Calculated properties

crystal  space group  system  method  electronic DOS in a window of about ±0.2 eV centered on the Fermi energy [states/eV per atom]
tetragonal calcium molybdenum oxide (Ca2MoO4)  I4/mmm, No. 139  -  OFR2  0.366
orthorhombic intermetallic Fe2CoAl2Ga2  Fmmm, No. 69  -  r2SCAN  0.369
CdPt4PdSb  P4/mmm  -  SCAN  0.370
trigonal intermetallic PtAl5  P-3m1, No. 164  at the lattice parameters of NiAl5  LDA  0.355